Simulation summary

Q: What does HSE06 on r2SCAN geometries give for an O atom (bonded to 1 In, 2 Ga and 1 Zn at 1.84 to 2.41 Å) in a-In–Ga–Zn–O with cation ratio In:Ga:Zn = 1:3:2 (quenched sample no. 2, free of defects) (remark: such values missed their lab check; a learned potential made the glass)?
A: The ¹⁷O C_Q is 4.31 MHz.

Q: What does PBE0-D3(BJ)/SMD//B3LYP-D4 with no outer waters give for the reaction of [Cu(C2H4NO2)(H2O)4]⁺ with C2H4NO2⁻ in water yielding dissolved [Cu(C2H4NO2)2(H2O)] plus 3 H2O (ligand, in any protonation state: glycinate) (remark: the same calculation in ωB97M-V/SMD missed its lab check; the method's mean absolute error on like measurements is 8.8 log units)?
A: The log10 of the association constant at 25 °C is 17.3.

Task: estimate the LC-ωPBE-D3(BJ)/SMD//B3LYP-D4 with no outer waters and a literature proton hydration energy result for the reaction [Fe(NH3)3(H2O)3]²⁺ ⇌ [Fe(NH3)3(OH)(H2O)]⁺ + H2O + H⁺ in aqueous solution (remark: the same calculation in ωB97M-V/SMD missed its lab check; the method's mean absolute error on like measurements is 4.1 log units).
Answer: pKa value at 25 °C 10.0

Task: estimate the r2SCAN result for V_N near the Al0.25Ga0.75N/GaN(0001) interface, with the Al0.25Ga0.75N pseudomorphic (6.0 Å into the Al0.25Ga0.75N from interface 1, the Ga-face (0001) of GaN against Al0.25Ga0.75N, site bonded to 1 Al + 3 Ga) (remark: one site in one model; shallow levels aren't counted).
Answer: lowest-energy charge state with the Fermi level at the GaN valence band edge 3 e and lowest-energy charge state with the Fermi level at the GaN CBM 1 e

Task: estimate the HSE06 on r2SCAN geometries result for an O atom (bonded to 1 In, 1 Ga and 1 Zn; 2.46 Å from the defect) at an O vacancy holding two H (charge +2; as one H on metal and a hydroxyl; the missing O was bonded to 2 In, 1 Ga and 1 Zn; nearest metals Ga at 1.9 Å, In at 2.2 Å, In at 2.6 Å, Zn at 2.6 Å and Zn at 3.5 Å) in InGaZnO4 (amorphous, low density, 4.75 g/cm³) (remark: such values missed their lab check; a learned potential made the glass).
Answer: ¹⁷O C_Q 5.86 MHz

Task: estimate the ωB97M-V//PBE0-D3(BJ) result for the gas-phase reaction NCl3 → NCl2 + Cl (remark: not checked against measurements).
Answer: reaction enthalpy for bond cleavage at 298 K 146.8 kJ/mol, ΔG_rxn at 298 K and 1 bar 105 kJ/mol, ΔG_rxn at 500 K and 1 bar 76 kJ/mol and ΔG_rxn at 700 K and 1 bar 48 kJ/mol

Task: estimate the PBE0-D3(BJ) result for the gas-phase reaction SbI2 → SbI + I.
Answer: r(Sb-I), leaving ligand, reactant geometry 2.699 Å, total bond order to the leaving ligand (Wiberg-Mayer analysis) 1.07, relaxed bond force constant k_relaxed for the bond that dissociates 152 N/m, atoms-in-molecules (AIM) charge on the leaving ligand in the reactant -0.34 e and D_e to unrelaxed fragments 239 kJ/mol

Task: estimate the harmonic transition-state theory on RPBE//rev-vdW-DF2 result for the reaction Mo(CH2CHCH2)Cp(CO)2* → MoCp(CO)2* + CH2CHCH2* on Mo(110) precovered with 11.4 H per nm² (surface cell area 1.75 nm²) (remark: an adsorbed state may be short-lived; the path may rise further; only an estimate, as no saddle converged; may be too fast, as any rise to the separated fragments isn't counted).
Answer: log10 k_fwd (s⁻¹) at 200 °C 10.8, log10 k_fwd (s⁻¹) at 300 °C 11.2 and log10 k_fwd (s⁻¹) at 400 °C 11.6

Task: estimate the scalar-relativistic LDA result for a pair of neutral Ga and Y atoms in vacuum (lowest electronic state found, relative to the separated-atom limit) (remark: not checked against measurements).
Answer: interaction energy at a separation of 0.3 Å 7781.3 eV, interaction energy at a separation of 0.35 Å 5229.9 eV, interaction energy at a separation of 0.4 Å 3642.6 eV, interaction energy at a separation of 0.45 Å 2591.8 eV, interaction energy at a separation of 0.5 Å 1902.2 eV and interaction energy at a separation of 0.6 Å 1057.9 eV

Q: What does RPBE ΔSCF on r2SCAN+rVV10 geometries give for an N atom (bonded to 2 C and Si, and to Si of the surface; one of 2 alike) of intact adsorbed SiH2(NMe2)2 on adsorbate-free CoSi2(111) cut to expose an intact Si-Co-Si sandwich layer (surface coverage 0.91 nm⁻²) (remark: its lab check passed, but had no case like this; partly dissociated, with a bond stretched by over 18%)?
A: The N 1s core-level binding energy relative to E_F (calibrated against one experimental peak) is 398.73 eV.

Q: What does HSE06 give for interstitial-type H defect near the interface of a monoclinic HfO2(001) layer on non-crystalline SiO2 (0.6 Å into the monoclinic HfO2 from interface 2, bonded to 1 O at charge +2, bonded to 1 Hf + 1 Si at charge -1) (remark: one site in one model; a metastable level; a lower state of another sort isn't counted; the H stays a proton, with its electrons on the stack's own atoms; its depth differs with its charge; this method missed its lab check)?
A: The ε(0/-1) − E_VBM, a-SiO2 is 3.86 eV and the conduction band minimum of amorphous SiO2 minus the (0/-1) charge transition level is 3.61 eV.

Task: estimate the transition-state theory on RPBE//r2SCAN+rVV10 result for the reaction C2H5* → H* + C2H4(g) (β-hydride elimination; the group's β H atom goes to the C atom that bore the alkyl) at two neighbouring top atoms (C-C2H5 and C-H) on 4H-SiC(000-1) with all other sites capped by H (0.98 nm² surface cell) (remark: not checked against measurements; a lower path may exist).
Answer: decadic logarithm of the kinetic constant for passing over the barrier, k in s⁻¹, at 1100 °C 1.7, decadic logarithm of the kinetic constant for passing over the barrier, k in s⁻¹, at 1350 °C 3.8 and decadic logarithm of the kinetic constant for passing over the barrier, k in s⁻¹, at 1600 °C 5.3

Q: What does transition-state theory on rev-vdW-DF2//r2SCAN+rVV10 give for the reaction Hf(NMe2)4 → C8H23HfN4* + H* (by C-H scission; Hf(NMe2)4 = tetrakis(dimethylamido)hafnium) at a full inhibitor layer of trimethylamine (bound by NMe3 → C3H8N* + ½ H2; 3.2 per nm²) on bare Ru(0001) (1.57 nm² cell, gas at 10 Pa) (remark: not checked against measurements; assumes that the H is carried off; with estimated vibrations)?
A: The log10 of net reaction events per site per second at 150 °C, disregarding competing reactions is -13.8, the log10 of net reaction events per site per second at 250 °C, disregarding competing reactions is -12.5 and the log10 of net reaction events per site per second at 350 °C, disregarding competing reactions is -11.5.

Q: What does HSE06 give for a vacancy on the Zn sublattice neighboring a Sn substitutional on Zn (V_Zn–Sn_Zn) in wurtzite ZnO (No. 186) (charge +2, spin 1, about Cs symmetry, nucleus: O with 4 Zn at 1.95 to 1.99 Å, 3.02 Å from the atom with the most spin, mean of 2 alike)?
A: The p-projected spin magnetization within the atom's PAW sphere is 0.029 electrons.

Q: What does HSE06 give for Au on Si's site in β-Si3N4 (P63/m) (charge +1, spin 1, about C1 symmetry, nucleus: N with 3 Si at 1.76 to 1.77 Å, 2.5 Å from the atom with the most spin)?
A: The principal component of A(¹⁴N) with the smallest absolute value is 1.43 MHz, the principal component of A(¹⁴N) with the second-largest magnitude is 1.58 MHz, the ¹⁴N HFC tensor principal value of greatest magnitude is 20.4 MHz and the core-polarization contribution to the ¹⁴N isotropic hyperfine coupling constant is -6.26 MHz.

Q: What does RPBE-D3//r2SCAN+rVV10 give for NH3 on clean Si0.5Ge0.5(100)-p(2×2) with buckled dimers (molecular adsorption, coverage 0.82 nm⁻²) (remark: the same calculation in r2SCAN+rVV10 missed its lab check; one random arrangement of the alloy)?
A: The E_ad (negative values indicate attraction to the surface) is -1.21 eV.

Q: What does r2SCAN + Boltzmann transport with a constant relaxation time give for cubic AgCdSb (No. 216) (after r2SCAN structural relaxation) (remark: this method missed its lab check on Hall coefficients for a constant mean free path; without dispersion, so weakly bound layers or chains may lie too far apart; the mean Hall coefficient's sign depends on the scattering that is assumed)?
A: The ordinary Hall effect (OHE) coefficient at 295 K (weak field, negative for electrons) is -2.41 ×10⁻¹⁰ m³/C.

Task: estimate the TASK on r2SCAN geometries result for C-doped InAs (F-43m, 6.6×10²⁰ cm⁻³, 3.7% of As sites substituted) (neutral dopants in a periodic supercell, lattice constants fixed at the undoped r2SCAN+rVV10 values, without SOC) (remark: not checked against measurements).
Answer: Ω_cell × rms hole–dopant matrix element M_kk′ for k and k′ 0.60 Å⁻¹ apart at 0.28 eV from the band edge 4 eV Å³

Task: estimate the r2SCAN + Boltzmann transport with a constant mean free path result for hexagonal LaAuSb (No. 194) (after r2SCAN structural relaxation) (remark: this method missed its lab check; without dispersion, so weakly bound layers or chains may lie too far apart; its Fermi surface is small, so slight doping could change this greatly; the bands' parts of the mean Hall coefficient nearly cancel, so unequal scattering could change even its sign).
Answer: ordinary R_H (B ∥ a, B → 0, 295 K) 207 ×10⁻¹⁰ m³/C, low-field ordinary Hall coefficient R_H at 295 K for B ∥ c 302 ×10⁻¹⁰ m³/C and ordinary Hall effect (OHE) coefficient averaged over orientations at 295 K (weak field, negative for electrons) 239 ×10⁻¹⁰ m³/C

Task: estimate the PBEsol ΔSCF on r2SCAN+rVV10 geometries result for a C atom (bonded to H, 2 C and Mg; one of 5 alike) of intact adsorbed MgCp2 on bare NiAl(110) (coverage 1.08 per nm²) (remark: its lab check passed, but had no case like this; partly dissociated, with a bond stretched by over 18%).
Answer: C 1s core-level binding energy relative to E_F (calibrated against one experimental peak) 284.28 eV

Task: estimate the HSE06 on r2SCAN+rVV10 geometries result for antipolar orthorhombic (Pbca) Hf0.5Zr0.5O2 with Y on 12.5% of the cation sites and Ta on 12.5% of the cation sites (stress-free, one quasi-random Hf12Zr12Y4Ta4O64 cell) (remark: not checked against measurements).
Answer: relative energy (polar Pca2_1 phase = 0) -7.7 meV per formula unit

Q: What does RPBE//r2SCAN+rVV10 give for the reaction O-H* + InCl3 → O-InCl2* + HCl (first ligand exchange) on hydroxylated rutile SnO2(110), with 4.7 terminal OH and 4.7 bridging OH per nm² (1.29 nm² cell) (remark: not checked against measurements; other bonds change too; sensitive to the slab's thickness)?
A: The reaction energy from separated reactants to separated products is 0.36 eV, the energy of the adsorbed products relative to the separated reactants, before desorption is 0.43 eV and the E_des of the gaseous product is -0.07 eV.

Q: What does r2SCAN + Boltzmann transport with a constant mean free path give for hexagonal HfNi3 (No. 194) (after r2SCAN structural relaxation) (remark: this method missed its lab check; the mean Hall coefficient's sign depends on the scattering that is assumed; the bands' parts of the mean Hall coefficient nearly cancel, so unequal scattering could change even its sign; so anisotropic that a polycrystal's value can lie far from the mean)?
A: The ordinary R_H (B ∥ a, B → 0, 295 K) is -6.52 ×10⁻¹⁰ m³/C, the low-field ordinary Hall coefficient R_H at 295 K for B ∥ c is 11.7 ×10⁻¹⁰ m³/C and the ordinary Hall effect (OHE) coefficient averaged over orientations at 295 K (weak field, negative for electrons) is -0.450 ×10⁻¹⁰ m³/C.

Task: estimate the r2SCAN+rVV10 result for a surface Si atom (bonded to 4 O; 2.9 Å below the surface's top heavy atom; one of 4 alike) of F-covered α-cristobalite SiO2(101) (F coverage = 4.9 nm⁻²).
Answer: shortest Si–O bond length 1.61 Å and d_max(Si–O) 1.62 Å

Task: estimate the PBE0-D3(BJ)//ωB97X-D3(BJ) result for the gas-phase dissociative ionization e⁻ + MoMeF2 → MoF2 + CH3⁺ + 2 e⁻ (remark: not checked against measurements).
Answer: 0 K thermochemical limit for the reaction 12.60 eV

Q: What does HSE06-D3(BJ)//r2SCAN+rVV10 give for the reaction P (adatom) + Sb (top layer) → P (top layer) + Sb (adatom) (incorporation of an adatom) on clean Si(001)-(2×1) with a top layer of Sb (2.36 nm² surface cell) (remark: not checked against measurements; includes a rearrangement of the surface)?
A: The incorporation energy (negative if favourable) is -0.85 eV.

Q: What does transition-state theory on rev-vdW-DF2//r2SCAN+rVV10 give for the reaction AlMe2(OiPr) → AlMe(OiPr)* + Me* (AlMe2(OiPr) = isopropoxodimethylaluminium) at a full inhibitor layer of acetylacetone (enol) (bound by Hacac → C5H7O2* + ½ H2; 2.7 per nm²) on bare Cu(111) surface (at a gas pressure of 10 Pa, in a 1.48 nm² simulation cell) (remark: not checked against measurements; from a constrained structure, not a true saddle; the inhibitors move aside, over an unknown barrier; the product can fall back, so it assumes a further step that takes 1 s; the top may be a constrained point on the way into the layer; with estimated vibrations)?
A: The log10 of net reaction events per site per second at 150 °C, disregarding competing reactions is -3.3, the log10 of net reaction events per site per second at 250 °C, disregarding competing reactions is -4.4 and the log10 of net reaction events per site per second at 350 °C, disregarding competing reactions is -6.0.

Q: What does PBEsol give for pseudomorphic Nb on Au(100) (remark: the same calculation in r2SCAN+rVV10 missed its lab check on wetting; the program warned about an electronic state)?
A: The mean adatom binding energy in the first ML, gas-phase atom reference (positive = bound) is 6.89 eV.

Q: What does B3LYP-D4/C-PCM with no outer waters give for the dication [Ce(HO2)2(H2O)5]²⁺ in water (distorted tricapped trigonal prismatic, singlet, ligand bound by 2 O and 2 OH, protonated at coordinated O ×2; ligand, in any protonation state: peroxide)?
A: The internuclear distance between the most positively charged H and the O bonded to it is 0.971 Å, the ZPE is 405.0 kJ/mol and the number of atoms directly bonded to the cerium atom is 9.

Task: estimate the r2SCAN-D4//ωB97X-D3(BJ) result for TiO(g) + e⁻ → Ti(g) + O⁻(g) (remark: not checked against measurements; a ground state's spin is unsure).
Answer: 0 K thermochemical limit for the reaction 6.17 eV

Q: What does transition-state theory on ωB97M-V//r2SCAN+rVV10 give for the reaction O-H* + HfCpCl3 → O-Hf(C5H5)Cl2* + HCl (HfCpCl3 = trichloro(cyclopentadienyl)hafnium) on amorphous TiO2 surface with an OH density of 4.1 nm⁻² (at a gas pressure of 10 Pa, in a 1.46 nm² simulation cell) (remark: r2SCAN+rVV10 missed its lab check on sticking probabilities; one patch of a glass that a learned potential made; with estimated vibrations)?
A: The log10 of net reaction events per site per second at 150 °C, disregarding competing reactions is 4.1, the log10 of net reaction events per site per second at 250 °C, disregarding competing reactions is 4.1, the log10 of net reaction events per site per second at 350 °C, disregarding competing reactions is 4.1 and the log10 of net reaction events per site per second at 450 °C, disregarding competing reactions is 4.0.

Q: What does HSE06 (partly with r2SCAN force constants) + T-matrix and Boltzmann transport give for Fe on B's site in BN (F-43m) (neutral, 5 unpaired electrons, 1e20 defects/cm³) (remark: the same calculation in r2SCAN missed its lab check; leaves out scattering by the defect's spin or reorientation)?
A: The average phonon-defect scattering rate at 3 THz due to force-constant changes only is 0.16 ns⁻¹, the average phonon-defect scattering rate at 4 THz due to force-constant changes only is 0.54 ns⁻¹, the average phonon-defect scattering rate at 6 THz due to force-constant changes only is 3.3 ns⁻¹, the average phonon-defect scattering rate at 8 THz due to force-constant changes only is 15 ns⁻¹, the average phonon-defect scattering rate at 12 THz due to force-constant changes only is 190 ns⁻¹ and the average phonon-defect scattering rate at 16 THz due to force-constant changes only is 130 ns⁻¹.